Simulation summary

Hf on the La site paired with interstitial O in hexagonal lanthanum(III) oxide (space group P-3m1) (charge 0, spin 1/2, about Cs symmetry, nucleus: La with 7 O at 2.37 to 2.72 Å, 2.42 Å from the atom with the most spin) was studied in r2SCAN on HSE06 geometries (remark: this charge is never the stable one; the isotropic part lacks core polarization), where its isotropic hyperfine constant a_iso of ¹³⁹La equals 74.7 MHz and its anisotropic ¹³⁹La hyperfine coupling constant b (A∥ = a + 2b) equals 22.6 MHz.

Ge on the Zr site paired with La on the Zr site in m-zirconium oxide (charge 0, spin 1/2, about C1 symmetry, nucleus: La with 7 O at 2.24 to 2.52 Å, part of the defect, 4.46 Å from the atom with the most spin) was studied in DD-PBE0 on HSE06 geometries (remark: a lower, rearranged state exists; the isotropic part lacks core polarization), where its isotropic hyperfine constant a_iso of ¹³⁹La equals 56.6 MHz and its anisotropic ¹³⁹La hyperfine coupling constant b (A∥ = a + 2b) equals 15.2 MHz.

Within HSE06 hybrid DFT, La on the Hf site paired with Ti on the Hf site in hafnon (hafnium orthosilicate) (charge +1, spin 1, about C1 symmetry, nucleus: La with 8 O at 2.31 to 2.46 Å, part of the defect, 4.83 Å from the atom with the most spin) (remark: the isotropic part lacks core polarization) is found to have an isotropic hyperfine constant a_iso of ¹³⁹La of 11.5 MHz and an anisotropic ¹³⁹La hyperfine coupling constant b (A∥ = a + 2b) of -3.59 MHz.

Within PBEsol on HSE06 geometries, La on the Al site paired with interstitial Cu in sapphire (aluminium oxide) (charge +3, spin 1, about C1 symmetry, nucleus: La with 9 O at 2.12 to 2.89 Å, part of the defect, 4.09 Å from the atom with the most spin) (remark: hardly checked against measurements for such a metal; the isotropic part lacks core polarization) is found to have an isotropic hyperfine constant a_iso of ¹³⁹La of 4.48 MHz and an anisotropic ¹³⁹La hyperfine coupling constant b (A∥ = a + 2b) of 5.53 MHz.